Simulation summary

With HSE06, we obtain for an N vacancy near the interface of Si3N4 on the polar faces of Al0.25Ga0.75N (1.8 Å into the amorphous Si3N4 from interface 2, the N face, (000-1), of Al0.25Ga0.75N against Si3N4, at a site bonded to 3 Si) (remark: one site in one model; this method missed its lab check) an ET,vert(+3→+2) − EV(Al0.25Ga0.75N) of 2.61 eV, a lattice relaxation energy following the vertical +3 → +2 transition of 1.38 eV and a configuration coordinate displacement ΔQ for the +3/+2 transition of 2.0 amu^½ Å.

Calculations on the reaction HCl* → Cl* + H* on Si-terminated tetragonal MoSi2(112) precovered with 8.1 Cl per nm² (periodic surface cell of 1.24 square nanometres) with rev-vdW-DF2 (remark: not checked against measurements; the surface itself rearranges; the layer rearranges into a lower form than its reference; the layer has a lower arrangement that the search missed; may include a further rebuilding of the surface) yield an energy of reaction with all species adsorbed separately of -0.26 eV.

With DD-RSH-CAM, we obtain for indium-site strontium in cubic indium arsenide [F-43m] a nearest-neighbour distance dNN of Sr (neighbour: As), charge +1 of 2.94 angstrom, a displacement of Sr from the lattice site in charge state +1 of 1.30 angstrom, a nearest-neighbour distance dNN of Sr (neighbour: As), charge 0 of 2.87 angstrom, a displacement of Sr from the lattice site in charge state 0 of 1.08 angstrom, a nearest-neighbour distance dNN of Sr (neighbour: As), charge -1 of 2.89 angstrom and a displacement of Sr from the lattice site in charge state -1 of 0.96 angstrom.

Calculations on an O atom (bonded to 3 In and 1 Zn; 2.79 Å from the defect) at an O vacancy (charge +2; the missing O was bonded to 3 In and 1 Zn; nearest metals Zn at 2.5 Å, In at 2.6 Å, In at 2.7 Å, In at 2.7 Å and In at 3.0 Å) in amorphous In-Zn oxide (In:Zn = 5:1) with r2SCAN (remark: not checked against measurements; a learned potential made the glass; without the cell's charged background, about 0.2 eV higher per unit of positive charge; with the core hole its sign may differ) yield an O 1s binding energy shift in the initial-state approximation, relative to the O mean in the pristine film of 0.53 eV and an initial-state O 1s core-level shift (CLS) from the same atom's binding energy in the pristine structure of 0.42 eV.

Calculations on gallium-site arsenic in zinc-blende gallium antimonide [F-43m] with DD-RSH-CAM (remark: a further charge may be stable; a charge may not be stable) yield a most positive stable charge of 2 e.

Calculations on the initial uptake of methoxo(methyl)bis(methylcyclopentadienyl)hafnium after the inhibitor acetylacetone (enol) (100 Pa; a layer with a one-molecule gap in each cell wherever it stays) on pristine W(110) compared to a-SiO2 with a surface OH density of 4.1 per nm² (p_precursor = 10 Pa) with transition-state theory on r²SCAN+rVV10 (no better than guessing on published processes) (remark: this method missed its lab check on sticking probabilities; first steps on ideal surfaces, not a film's selectivity; one patch of a glass that a learned potential made; the reference surface relaxed to a lower form; the slab has a lower form; this approach missed its lab check on selectivity; uptake on W(110) may be too low) yield a log10 of the ratio of the uptake rate on W(110) to that on SiO2 at 150 °C of 0.1.

With transition-state theory on r²SCAN+rVV10, we obtain for the reaction O-H* + MoO2Cl2 → O-MoO2Cl* + HCl at a full inhibitor layer of trimethoxy(propyl)silane (bound by Si(nPr)(OMe)3 + H* → SiC5H13O2* + CH4O; 2.3 per nm²), less one molecule per cell, on hydroxylated m-ZrO2(-111) with 4.5 bridging OH/nm² (1.33 nm² supercell, gas pressure 10 Pa) (remark: not checked against measurements; with estimated vibrations) a kB T² d ln k_des/dT for the gaseous product at 400 °C of 0.42 eV, a log10 of the prefactor of desorption of the gaseous product in s⁻¹ at 400 °C of 15.2 and a log10 of the desorption rate constant of the gaseous product in s⁻¹ at 400 °C of 12.1.

With ωB97M-V//r²SCAN+rVV10, we obtain for the reaction [C2F3O2]* + Hf(NMe2)4 → NMe2* + [C2F3O2]Hf(NMe2)3 (Hf(NMe2)4 = tetrakis(dimethylamido)hafnium) at a full inhibitor layer of CF3COOH (bound by CF3COOH + OH* → C2O2F3* + H2O; 3.4 per nm²) on amorphous SiO2 with 4.1×10¹⁴ OH/cm² (1.45 nm² periodic slab model) (remark: not checked against measurements; a higher saddle may lie on the way; from a constrained structure, not a true saddle; one patch of a glass that a learned potential made; the slab has a lower form) a transition-state energy relative to the separated reactants of -0.78 eV.

With r2SCAN, we obtain for Sn→Ru substitution (Sn in place of Ru) at the Σ3 (112)[1-10] symmetric tilt GB in CsCl-structure RuAl (most energetically favourable site, 1 impurity atom per 0.87 nm²) (remark: the host has moments that may be an artifact) a nearest Ru neighbour distance from the Sn solute of 2.61 angstrom, a nearest Al neighbour distance from the Sn solute of 2.71 angstrom, a Bader charge of solute Sn of -0.31 e and a Voronoi volume VV of solute Sn of 15.2 Å3.

Calculations on H bound to the Ta vacancy in ditantalum nitride [P-31m] with r2SCAN (remark: not checked against measurements) yield a log10 of the vacancy-to-host-atom ratio at which half of the hydrogen is trapped at 100 °C of -9.5, a log10 of the vacancy-to-host-atom ratio at which half of the hydrogen is trapped at 400 °C of -5.3 and a log10 of the vacancy-to-host-atom ratio at which half of the hydrogen is trapped at 800 °C of -3.3.

With ωB97X-D3(BJ), we obtain for gaseous Zr(NH2)4 (name: tetraamidozirconium) a zero-point energy of 2.648 eV.

Calculations on the Σ51 (117)[1-10] symmetric tilt grain boundary in fcc Ag with r2SCAN (remark: not checked against measurements) yield a work of separation relative to the crystal's relaxed free surfaces of 1.69 J m-2 and a work of separation of the perfect crystal along the grain boundary planes of 2.13 J m-2.

With rev-vdW-DF2, we obtain for the reaction BH2N(C(CH3)(NCH3))(CH3)* → BHN(C(CH3)(NCH3))(CH3)* + H* on Ru(10-15) (remark: this method missed its lab check) a forward barrier Ea,fwd, referenced to the adsorbed reactant of 0.13 eV and an ETS relative to the gas-phase reactant of -3.49 eV.

With ωB97X-D3(BJ), we obtain for the gas-phase adduct of RhCl(CO) with HCl preceding oxidative addition to form RhHCl2(CO) (in the S = 1 spin state) a Cl-H internuclear distance for the bond broken in going from reactants to products of 1.31 angstrom, a Cl-H MBO (bond broken on reaction) of 0.87, a rhodium–chlorine distance for the bond that the reaction forms of 2.76 angstrom, a Mayer bond index of the Rh-Cl bond that the reaction creates of 0.29, a rhodium–hydrogen distance for the bond that the reaction forms of 2.64 angstrom and a Mayer bond index of the Rh-H bond that the reaction creates of 0.00.

Calculations on an interstitial molybdenum atom in 4H-silicon carbide (spin-polarized, total moment 3 μB at charge state +3 and 2 μB at charge state +2) with HISS (remark: the spin is unsure; such values missed their lab check) yield a ΔE_rel at q = +3, initial geometry q = +2 of 0.37 eV, an electron–phonon coupling strength (Huang–Rhys factor) in charge state +3, from the geometry of charge state +2 of 6.2, a ħω_eff, charge state q = +3, along the +3/+2 configuration coordinate of 51 meV, a ΔE_rel at q = +2, initial geometry q = +3 of 0.38 eV, an electron–phonon coupling strength (Huang–Rhys factor) in charge state +2, from the geometry of charge state +3 of 6.3 and a ħω_eff, charge state q = +2, along the +3/+2 configuration coordinate of 52 meV.

Calculations on the removal of one surface atom as SiI2(g) on Si(111):H (one H per top Si atom) after 5.2 nm⁻² of the H is displaced by I (in-plane supercell area: 1.15 nm2) with rev-vdW-DF2//r²SCAN+rVV10 (remark: not checked against measurements; an upper bound) yield a minimum removal energy over the sites sampled, any ligands coming from the surface of 5.28 eV.

With B2GP-PLYP-D3(BJ)//ωB97X-D3(BJ), we obtain for gaseous CoI(CO) (name: carbonyliodocobalt) (remark: not checked against measurements; the double hybrid and the other functionals disagree; an electronic state is unsure) an IP_vert of 9.34 eV.

With PBEsol, we obtain for the A step (close-packed, with a square microfacet) on the (111) surface of Pt [Fm-3m] (unreconstructed, one layer high, from the vicinal (557) surface with terraces 13.6 Å wide) (remark: the same calculation in r2SCAN+rVV10 missed its lab check) a step energy per repeat unit along the edge of 367 meV and a step line energy of 132.5 meV/Å.

Calculations on NH on amorphous Al2O3 with 7.2 OH/nm² (associative (non-dissociative) adsorption at 0.90 nm⁻²) with r²SCAN+rVV10 (remark: one small patch, and a learned potential made the glass; the surface is metastable, as it has a lower form; at best metastable, as a reacted form is lower in r2SCAN+rVV10; a bond of the surface opens) yield a slab deformation energy of 2.57 eV, an adsorbate distortion energy of 0.02 eV, an interaction energy of the deformed adsorbate and surface of -3.89 eV, a ΔEc,nl on adsorption (nonlocal dispersion term) of -0.09 eV, a ΔZPE of adsorption of 0.23 eV and a maximum harmonic frequency of the adsorbate of 3548 1/cm.

With RPBE//rev-vdW-DF2, we obtain for CH3C(C)(CH2)NH2* dissociation into CH3C(C)NH2* and CH2* on Co(0001) a forward barrier Ea,fwd, referenced to the adsorbed reactant of 0.51 eV.

With PBEsol ΔSCF on r²SCAN+rVV10 geometries, we obtain for a C atom (bonded to 3 H and N; one of 8 alike) of intact adsorbed Zr(NMe2)4 on bare Mo(110) surface (θ = 0.89 nm⁻²) (remark: its lab check passed, but had no case like this) a C 1s core-level binding energy (CLBE, Fermi-level reference, aligned to one measured peak) of 285.52 eV.

Calculations on hexafluoroacetylacetone (enol) adsorbed on β-Si3N4(0001) with 6.0 NH2 and 6.0 NH per nm² (associative (non-dissociative) adsorption at 0.67 nm⁻²) with r²SCAN+rVV10 (remark: at best metastable, as a reacted form is lower in r2SCAN+rVV10) yield a slab deformation energy of 0.86 eV, an adsorbate distortion energy of 1.62 eV, an interaction energy of the deformed adsorbate and surface of -3.11 eV and a ΔEc,nl on adsorption (nonlocal dispersion term) of -0.52 eV.

Calculations on shear displacement of 1/2[1-10] across the (111) slip plane in indium phosphide [F-43m] (shuffle-set slip, εzz = +3% (z along the slip-plane normal), with the work term for the corresponding constant stress) with LDA on r²SCAN geometries (remark: not checked against measurements) yield a γ_usf with in-plane atomic positions held fixed and relaxation along the plane normal of 951 mJ/m².

Calculations on gaseous Sc(MeCp)3 with PBE0-D3(BJ) yield a dipole moment μ of 0.27 D, an E_HOMO of -5.18 eV, a computed energy gap between the HOMO and LUMO of 3.86 eV, a zero-point correction of 880.9 kJ/mol and an entropy S°(T) at T = 298 K of 585 J/(mol K).